Zn₃Li₄ [P6/mmm, No. 191] was studied in WC, where its lowest optical phonon at the zone centre (negative if imaginary) equals 78.01 cm⁻¹.
Within HSE03, MoSrS₃ [Pm3̄m, No. 221] is found to have a calculated band gap of 0.00 eV.
AlAg₂NaF₆ [Fm3̄m, No. 225] was studied in LDA, where its electron effective mass equals 0.44 electron masses.
Co2Cu5Ni5 [C2/m] (+0.75% biaxial strain in the (001) plane) was studied in r²SCAN (remark: doubtful: the average over energy may be far from the value at the Fermi level itself, and can even change the other way), where its density of states within about 0.4 eV of the Fermi level equals 0.845 states/eV per atom.
Within r²SCAN, ZnCo₃Mn₅Ta₃ [P3m1, No. 156] (remark: doubtful) is found to have a magnetic moment of 0.21 μB per atom.
AlCo₄Pt₄ [I4/mmm, No. 139] was studied in LDA, where its elastic constant C13 equals 199.0 GPa, its elastic constant C33 equals 342.1 GPa, its elastic constant C44 equals 160.1 GPa, its largest spin moment on one atom equals 1.581 μB, its magnetocrystalline anisotropy (positive for an easy axis) equals 0.332 meV/atom and its magnetocrystalline anisotropy per volume (positive for an easy axis) equals 4.232 MJ/m³.
Within HSE06+D3(BJ), CH₄N₂O [P2₁2₁2, No. 18] (at 1 GPa) is found to have a calculated band gap of 7.09 eV.
Within SOGGA11, V2Os [P-3m1] is found to have a formation energy of -0.33 eV per atom.